Calculated properties

r2SCAN gives As on Ga's site next to C on As's site in zinc-blende GaAs [F-43m] (charge -1, atom: C with 1 As at 2.05 Å and 3 Ga at 2.05 to 2.08 Å, part of the defect) a ground-state q_Bader(C) of -1.22 e. r2SCAN on r2SCAN+rVV10 geometries predicts that a C atom (bonded to O, and to 2 N of the surface) of intact adsorbed CO on clean (10-10) surface of β-Si3N4 (areal coverage of 0.76 per square nanometer) (remark: a bond of the surface opens; less sure, as electrons probably drifted into a level that the hole pulls down) has a Bader charge of C with the core hole (hole charge included) of 0.54 e and a ΔN_Bader of the adsorbate (core-hole state minus ground state, overestimates charge transfer) of 1.51. r2SCAN on r2SCAN+rVV10 geometries gives a C atom (in C2H6Al; bonded to 3 H and Al, and to Zn of the surface) of the adsorbed product of the step AlMe3 → AlMe2* + Me* on clean wurtzite ZnO(10-10) (areal coverage of 0.75 per square nanometer) (remark: the product may have lower forms) a Bader atomic charge q(C) in the electronic ground state of -0.74 e, a Bader charge of C with the core hole (hole charge included) of -1.37 e and a ΔN_Bader of the adsorbate (core-hole state minus ground state, overestimates charge transfer) of 0.20. r2SCAN on r2SCAN+rVV10 geometries predicts that a C atom (in C10H24N3W; bonded to N and 3 C; one of 2 alike) of the adsorbed product of the step O-H* + W(NtBu)2(NMe2)2 → O-W(NtBu)2(NMe2)* + HNMe2 on hydroxylated α-Al2O3(0001) surface with 15.3 bridging OH groups per nm² (areal coverage of 0.73 per square nanometer) (remark: the product may have lower forms) has a Bader atomic charge q(C) in the electronic ground state of 0.49 e, a Bader charge of C with the core hole (hole charge included) of -0.65 e, a ΔN_Bader of the adsorbate (core-hole state minus ground state, overestimates charge transfer) of 0.13 and a spread of initial-state C 1s binding-energy shifts over like sites (maximum minus minimum) of 0.24 eV. r2SCAN on r2SCAN+rVV10 geometries predicts that a C atom (in C2H5Al; bonded to 2 H, C and Al) of reacted AlEt3 (split into C2H5Al (on Pd) and 2 × C2H5 (on Pd)) on adsorbate-free Pd(111) (areal coverage of 0.95 per square nanometer) (remark: other products may be lower) has a Bader atomic charge q(C) in the electronic ground state of -0.70 e, a Bader charge of C with the core hole (hole charge included) of -1.30 e and a ΔN_Bader of the adsorbate (core-hole state minus ground state, overestimates charge transfer) of 0.68. r2SCAN on r2SCAN+rVV10 geometries predicts that a C atom (in C2H6N; bonded to 3 H and N; one of 2 alike) of the adsorbed product of the step Ta(NMe2)5 → Ta(NMe2)4* + NMe2* on adsorbate-free Ir(111) (areal coverage of 0.98 per square nanometer) (remark: the product may have lower forms) has a Bader atomic charge q(C) in the electronic ground state of 0.36 e, a Bader charge of C with the core hole (hole charge included) of -0.75 e, a ΔN_Bader of the adsorbate (core-hole state minus ground state, overestimates charge transfer) of 0.68 and a spread of initial-state C 1s binding-energy shifts over like sites (maximum minus minimum) of 0.06 eV. r2SCAN on r2SCAN+rVV10 geometries gives a C atom (in C7H5CoO2; bonded to O and Co) of reacted CoCp(CO)2 (turned into C7H7CoNO2 (with NH2 from the slab, on Hf)) on aminated monoclinic HfO2(001), with 3.8 bridging NH2 and 3.8 bridging OH per nm² (coverage 0.95 per nm²) (remark: the surface is metastable, as it has a lower form; other products may be lower; less sure, as electrons probably drifted into a level that the hole pulls down) a Bader charge of C with the core hole (hole charge included) of 0.24 e and a ΔN_Bader of the adsorbate (core-hole state minus ground state, overestimates charge transfer) of 0.21. r2SCAN on r2SCAN+rVV10 geometries predicts that a C atom (bonded to H and 2 C; one of 4 alike) of intact adsorbed MgCp2 on hydroxylated monoclinic ZrO2(-111), with 4.5 bridging OH per nm² (coverage 0.75 per nm²) (remark: partly dissociated, with a bond stretched by over 18%; a bond of the surface opens) has a Bader atomic charge q(C) in the electronic ground state of 0.00 e, a Bader charge of C with the core hole (hole charge included) of -1.23 e, a ΔN_Bader of the adsorbate (core-hole state minus ground state, overestimates charge transfer) of 0.15 and a spread of initial-state C 1s binding-energy shifts over like sites (maximum minus minimum) of 0.21 eV. r2SCAN on r2SCAN+rVV10 geometries predicts that a C atom (in C5H7NiO2; bonded to 3 H and C; one of 2 alike) of the adsorbed product of the step O-H* + Ni(acac)2 → O-Ni(acac)* + Hacac on α-cristobalite SiO2(101) with 4.9 single silanols per nm² (coverage 0.61 per nm²) (remark: the product may have lower forms) has a Bader atomic charge q(C) in the electronic ground state of -0.03 e, a Bader charge of C with the core hole (hole charge included) of -1.13 e, a ΔN_Bader of the adsorbate (core-hole state minus ground state, overestimates charge transfer) of 0.09 and a spread of initial-state C 1s binding-energy shifts over like sites (maximum minus minimum) of 0.07 eV. r2SCAN on r2SCAN+rVV10 geometries predicts that a C atom (in CH3Al; bonded to 3 H and Al) of the adsorbed product of the step AlMe2* → AlMe* + Me* (earlier: AlMe3 monomer dissociates at its bond to Me) on pristine p(2×2)-reconstructed Ge(100) with buckled dimers (areal coverage of 0.78 per square nanometer) (remark: the product may have lower forms) has a Bader atomic charge q(C) in the electronic ground state of -0.73 e, a Bader charge of C with the core hole (hole charge included) of -1.43 e and a ΔN_Bader of the adsorbate (core-hole state minus ground state, overestimates charge transfer) of 0.39. r2SCAN on r2SCAN+rVV10 geometries predicts that a C atom (bonded to 2 H, C and Zn, and to Al of the surface; C-C 1.57 Å, C-Zn 1.96 Å, C-surface Al 2.20 Å) of intact adsorbed ZnEt2 on partially F-terminated AlN(0001) (three F to every four top Al atoms) (areal coverage of 1.00 per square nanometer) (remark: the slab has an unscreened polarization field; at best metastable, as a reacted form is lower; a bond of the surface opens) has a Bader atomic charge q(C) in the electronic ground state of -0.73 e, a Bader charge of C with the core hole (hole charge included) of -1.38 e and a ΔN_Bader of the adsorbate (core-hole state minus ground state, overestimates charge transfer) of 0.20. r2SCAN on r2SCAN+rVV10 geometries gives a C atom (in C9H21O3Ti; bonded to H, O and 2 C; one of 3 alike) of the adsorbed product of the step N-H* + Ti(OiPr)4 → N-Ti(OiPr)3* + iPrOH on fully NH-covered TiN(111), with NH on the N sites that continue the bulk lattice (areal coverage of 1.08 per square nanometer) (remark: an idealized termination; the product may have lower forms) a Bader atomic charge q(C) in the electronic ground state of 0.59 e and a spread of initial-state C 1s binding-energy shifts over like sites (maximum minus minimum) of 0.05 eV. r2SCAN on r2SCAN+rVV10 geometries predicts that a C atom (bonded to 3 H and C) of intact adsorbed EtOH on bare Pt(111) (coverage 0.94 per nm²) has a Bader atomic charge q(C) in the electronic ground state of 0.01 e, a Bader charge of C with the core hole (hole charge included) of -1.12 e and a ΔN_Bader of the adsorbate (core-hole state minus ground state, overestimates charge transfer) of 0.29. r2SCAN on r2SCAN+rVV10 geometries predicts that a C atom (in C5H7O2; bonded to H and 2 C) of reacted acetylacetone (enol) (split into C5H7O2 (on La) and H (on O)) on hydroxyl-covered hexagonal La2O3(0001) bearing 10.0 OH groups per square nanometer (areal coverage of 0.83 per square nanometer) (remark: one of several forms of this termination; the surface is metastable, as it has a lower form; other products may be lower) has a Bader atomic charge q(C) in the electronic ground state of 0.00 e. r2SCAN on r2SCAN+rVV10 geometries predicts that a C atom (bonded to H and 2 C, and to W of the surface) of intact adsorbed HfCp(NMe2)3 on bare W(110) (coverage 0.88 per nm²) (remark: partly dissociated, with a bond stretched by over 18%) has a Bader atomic charge q(C) in the electronic ground state of -0.31 e, a Bader charge of C with the core hole (hole charge included) of -1.17 e and a ΔN_Bader of the adsorbate (core-hole state minus ground state, overestimates charge transfer) of 0.85. r2SCAN on r2SCAN+rVV10 geometries gives a C atom (bonded to 3 H and Si; one of 2 alike) of intact adsorbed SiH2Me2 on bare Cu(111) (coverage 1.14 per nm²) a Bader atomic charge q(C) in the electronic ground state of -0.74 e, a Bader charge of C with the core hole (hole charge included) of -1.39 e and a ΔN_Bader of the adsorbate (core-hole state minus ground state, overestimates charge transfer) of 0.55. r2SCAN on r2SCAN+rVV10 geometries gives a C atom (in C4H10NSi; bonded to 3 H and C; one of 2 alike) of reacted SiH3(NEt2) (split into C4H10NSi (on Rh) and 3 × H (on Rh)) on bare Rh(111) (coverage 1.01 per nm²) (remark: other products may be lower) a Bader atomic charge q(C) in the electronic ground state of 0.00 e and a spread of initial-state C 1s binding-energy shifts over like sites (maximum minus minimum) of 0.11 eV. r2SCAN on r2SCAN+rVV10 geometries gives a C atom (in CO; bonded to O, and to 3 Ta of the surface) of the adsorbed product of the step Ru(dmbd)(CO)3 → Ru(dmbd)(CO)2* + CO* (dmbd = 2,3-dimethylbutadiene) on bare Ta(110) (coverage 0.81 per nm²) (remark: the product may have lower forms) a Bader atomic charge q(C) in the electronic ground state of -0.42 e. r2SCAN on r2SCAN+rVV10 geometries predicts that a C atom (in C4H10AlO; bonded to 3 H and C, and to Cu of the surface) of reacted AlMe2(OiPr) (split into C4H10AlO (on Cu and O) and CH3 (on O)) on bare Cu2O(111) (coverage 0.81 per nm²) (remark: another termination may be more stable; the surface is metastable, as it has a lower form; includes a rearrangement of the slab; other products may be lower) has a Bader atomic charge q(C) in the electronic ground state of -0.11 e, a Bader charge of C with the core hole (hole charge included) of -1.14 e and a ΔN_Bader of the adsorbate (core-hole state minus ground state, overestimates charge transfer) of 0.24. r2SCAN predicts that the C_i defect in Co [Fm-3m] (108-atom host supercell) has a Bader charge on C of -0.96 e, a shortest carbon-cobalt distance of 1.86 Å, a number of nearest neighbors of the C atom of 6, a defect relaxation volume of 4.8 Å3 and an isotropic part of the elastic dipole tensor of 6.2 eV. r2SCAN on r2SCAN+rVV10 geometries predicts that a C atom (bonded to 2 H, N and C; C-N 1.46 Å, C-C 1.53 Å; one of 2 alike) of intact adsorbed Hf(NEt2)4 on bare Mo(110) (coverage 0.65 per nm²) has a Bader atomic charge q(C) in the electronic ground state of 0.38 e and a spread of initial-state C 1s binding-energy shifts over like sites (maximum minus minimum) of 0.10 eV. r2SCAN on r2SCAN+rVV10 geometries predicts that a C atom (in C2H6In; bonded to 3 H and In; C-In 2.14 Å) of the adsorbed product of the step O-H* + InMe3 → O-InMe2* + CH4 on hydroxylated cubic bixbyite In2O3(111) (3.4 bridging OH/nm²) (areal coverage of 0.56 per square nanometer) (remark: the product may have lower forms) has a Bader atomic charge q(C) in the electronic ground state of -0.40 e, a Bader charge of C with the core hole (hole charge included) of -1.22 e and a ΔN_Bader of the adsorbate (core-hole state minus ground state, overestimates charge transfer) of 0.15. r2SCAN on r2SCAN+rVV10 geometries predicts that a C atom (bonded to 2 O and C, and to Si of the surface) of intact adsorbed acetic acid on clean Si(111)(2×2), adatom–rest-atom model (areal coverage of 0.65 per square nanometer) (remark: the real surface's full reconstruction is left out; at best metastable, as a reacted form is lower; a bond of the surface opens) has a Bader atomic charge q(C) in the electronic ground state of 0.48 e, a Bader charge of C with the core hole (hole charge included) of -0.26 e and a ΔN_Bader of the adsorbate (core-hole state minus ground state, overestimates charge transfer) of 0.42. r2SCAN on r2SCAN+rVV10 geometries gives a C atom (in C6H7; bonded to 3 C, and to Ni of the surface) of reacted Pt(MeCp)Me3 (split into C2H6Pt (on Ni and Si), C6H7 (on Ni and Si) and CH3 (on Si)) on bare NiSi (010) substrate (Pnma axes, b < a, c) (areal coverage of 0.89 per square nanometer) (remark: the thin slab distorts; the surface is metastable, as it has a lower form; other products may be lower) a Bader atomic charge q(C) in the electronic ground state of -0.07 e, a Bader charge of C with the core hole (hole charge included) of -1.20 e and a ΔN_Bader of the adsorbate (core-hole state minus ground state, overestimates charge transfer) of 0.81.